Within LAK ΔSCF on r2SCAN geometries, an O atom (of a hydroxyl; neighbours In at 2.09 Å (which has 5 O), In at 2.16 Å (6 O); H at 0.978 Å; 0.98 Å from the defect) at an O vacancy holding two H (charge +2; as one H on metal and a hydroxyl; the missing O was bonded to 2 In and 1 Zn; nearest metals Zn at 1.8 Å, In at 2.2 Å, In at 2.5 Å, In at 3.4 Å and In at 3.4 Å) in amorphous In-Zn-O with In:Zn = 5:1 (remark: a learned potential made the glass; without the cell's charged background, about 0.2 eV higher per unit of positive charge) is found to have a core-level O 1s binding-energy shift (relative to its element's mean in the defect-free film) of 1.89 eV. Within r2SCAN+rVV10, layered hexagonal (held flat) AlN with Mg on 8.33% of the cation sites and Si on 8.33% of the cation sites (clamped to the wurtzite phase's (0001) plane at +3% biaxial strain, one quasi-random Al40Mg4Si4N48 cell) (remark: the same calculation in HSE06 missed its lab check) is found to have a calculated band gap (counting any defect levels) of 3.75 eV. atomic Cl coadsorbed with a pre-existing CO adlayer (3.0 nm⁻²) on Si-terminated Mo3Si(110) (1.35 nm² cell) was studied in RPBE//rev-vdW-DF2 (remark: the same calculation in rev-vdW-DF2 missed its lab check on clean surfaces), where its adsorption energy (negative if bound) equals -2.88 eV and its change in adsorption energy from the clean surface (positive if weaker) equals 0.00 eV. Within LAK on r2SCAN geometries, an O atom (neighbours Ga at 1.87 Å (which has 4 O), Ga at 1.87 Å (4 O), Ga at 1.88 Å (5 O); 3.82 Å from the defect) at an O vacancy holding one H (charge +1; as H on metal; the missing O was bonded to 1 In and 2 Ga; nearest metals Ga at 2.0 Å, In at 2.1 Å, Ga at 2.2 Å, Ga at 3.1 Å and In at 3.6 Å) in amorphous oxide with a metal composition of In:Ga:Zn = 1:4:1 (remark: such values missed their lab check; a learned potential made the glass) is found to have a quadrupole coupling C_Q of ¹⁷O of 5.80 MHz and a field-gradient asymmetry η of 0.25. Within LAK on r2SCAN geometries, an In atom (neighbours O at 2.07, 2.11, 2.12, 2.14 and 2.53 Å; nearest metal Ga at 3.05 Å; 4.14 Å from the defect) at an O vacancy with one H 2.1 Å away (charge 0; as H on metal; the missing O was bonded to 1 In, 1 Ga and 2 Zn; the metals nearest to the vacant site are Zn at 1.6 Å, Zn at 1.9 Å, In at 2.2 Å, Ga at 3.0 Å and Ga at 3.5 Å) in amorphous oxide with a metal composition of In:Ga:Zn = 1:1:2 (remark: not checked against measurements; a learned potential made the glass; it may ionize in a larger cell; the isotropic part lacks core polarization; this form is never the stable one in HSE06) is found to have an isotropic ¹¹⁵In hyperfine coupling of 73.0 MHz, a principal ¹¹⁵In hyperfine value (smallest in size) of 71.0 MHz, a principal ¹¹⁵In hyperfine value (middle in size) of 72.0 MHz and a principal ¹¹⁵In hyperfine value (largest in size) of 77.0 MHz. the aqueous cleavage of the Ga-O bond of Ga(OH)2(H2O)-OIn(OH)2(H2O) (a cluster model of an oxide of In, Ga, Zn or Sn, such as IGZO or ITO) by H2O2 (keeping its O-O bond) (3 further explicit waters, etchant at 1 mol/L, a path on which the metal first binds the new group) was studied in ωB97M-V/SMD//B3LYP-D4 (remark: this method missed its lab check; includes the metal's uptake of water; the metal may hold too few waters; forms with a further bridge, which can be much lower, were left out), where its Gibbs energy of the reactant complex relative to the separated reactants (25 °C) equals -47.4 kJ/mol, its Gibbs energy of the first transition state relative to the separated reactants (Ga-O forms and H transfer, 25 °C) equals -29.9 kJ/mol, its Gibbs energy of the intermediate relative to the separated reactants (with the bond whole and a new group other than water on the metal, 25 °C) equals -42.6 kJ/mol, its Gibbs energy of the second transition state relative to the separated reactants (Ga-O breaks, 25 °C) equals -8.2 kJ/mol and its Gibbs energy of the product complex relative to the separated reactants (25 °C) equals -27.0 kJ/mol. Within r2SCAN+rVV10, the band of the symmetric C-H stretch of CH3 bonded to N (2 modes per cell) at the reacting site after the step SiMe3(NMe2) → SiMe3* + NMe2* on bare Ag(111) (1.2 nm² cell) (remark: such values missed their lab check in r2SCAN+rVV10; the product may have lower forms) is found to have a harmonic wavenumber of the band's lowest mode of 2900 cm-1 and a harmonic wavenumber of the band's highest mode of 2904 cm-1. Within PBEsol ΔSCF on r2SCAN+rVV10 geometries, a Cl atom (bonded to Ta) of intact adsorbed TaCl5 on pristine Co(0001) (coverage 1.19 per nm²) (remark: not checked against measurements; a charge-transfer final state, so the main line may lie higher) is found to have a core-level Cl 2p3/2 binding-energy shift (relative to Cl bonded to Ta in gaseous TaCl5, a mean over 5 such atoms, after adding the adsorbate-free surface's work function) of -3.04 eV. Within DD-PBE0 on HSE06 geometries, boron substituting for aluminum neighboring carbon substituting for nitrogen in wurtzite AlN (P6_3mc, #186) (charge 0, spin 1/2, about C1 symmetry) is found to have a net spin on all the Al atoms of 0.15 electrons, a net spin on all the B atoms of -0.01 electrons, a net spin on all the C atoms of 0.62 electrons and a net spin on all the N atoms of 0.24 electrons. the NH3* → NH2* + H* step on the (10-15) facet of Ru precovered with 1.2 DMPD per nm² (1.69 nm² cell, dmpd: 2,4-dimethylpentadienyl) was studied in RPBE//rev-vdW-DF2 (remark: the clean surface's cell may differ in width), where its energy of the transition state less that on the clean surface, both relative to the gas equals 0.31 eV. amorphous Ti60N15O25 (melt-quenched) was studied in LDA on PBEsol geometries (remark: a learned potential made the glass), where its density of states at the Fermi level equals 0.66 states/(eV atom). the transition state for hydrolytic cleavage of the In-O bond of the InCl2(H2O)-OIn(OH)2(H2O) cluster of In2O3 under acid attack by H3O⁺ in water (3 further explicit waters, etchant at 1 mol/L, hydrolysis; at this point: In-O breaks) was studied in B3LYP-D4/C-PCM, where its In-O distance (bond to the leaving group) equals 3.032 Å and its magnitude of the imaginary frequency equals 96 cm-1. Within RPBE on r2SCAN+rVV10 geometries, a ferroelectric o-phase (Pca21) Hf0.5Zr0.5O2 (001) layer between two grounded W (110) contacts (8 cation planes thick, ordered alloy, bcc W strained to fit the film, single domain, polarization counted from cubic fluorite, with Sn in place of all the outermost cations at its top interface, polarized away from the top interface) (remark: not checked against measurements; an interface reacted) is found to have an out-of-plane electric field in the film (negative if it opposes the polarization) of -1.3 MV/cm. the ZrF3-OSi(OH)3 + HF2⁻ reaction in water (Zr–O bond breaking, Zr silicate cluster model) (3 further explicit waters, etchant at 1 mol/L, an alternative to the lowest path found, a path on which the metal first binds the new group) was studied in r2SCAN-D4/SMD//B3LYP-D4 (remark: this method missed its lab check; the metal has fewer neighbors than in many solids, so may react far more easily than its film; the metal may hold too few waters; ωB97M-V's barriers on metals are below measured ones; forms with a further bridge, which can be much lower, were left out), where its Gibbs energy barrier at 25 °C (largest rise from the reactants or any minimum reached first) equals 33.2 kJ/mol. Within HSE06 on r2SCAN geometries, a Ga atom (bonded to 4 O; 2.83 Å from the defect) at an O vacancy (charge +2; the missing O was bonded to 2 Ga and 1 Zn; nearest metals Zn at 1.9 Å, Ga at 2.5 Å, Ga at 2.8 Å, Ga at 2.8 Å and Ga at 3.2 Å) in amorphous Ga-Zn-O with Ga:Zn = 2:1 (remark: such values missed their lab check; a learned potential made the glass) is found to have a quadrupole coupling C_Q of ⁷¹Ga of -12.6 MHz. W substituting for C at the Lomer dislocation in C (Fd-3m, #227) (Burgers vector 1/2⟨110⟩, line along ⟨110⟩, glide plane (001), core structure: 5/7 ring, one defect per 10.1 Å of line) was studied in r2SCAN meta-GGA (remark: the crystal between the cell's cores is strongly sheared), where its distance from W to its nearest atom (at the core, charge 0) equals 1.94 Å, its Löwdin charge of W (at the core, charge 0) equals 0.94 e, its Hirshfeld moment of W (at the core, charge 0) equals 1.42 μB, its distance of its best site from the core's centre (charge 0) equals 1.3 Å and its excess Voronoi volume of its best site in the clean core (charge 0) equals 29.4 %.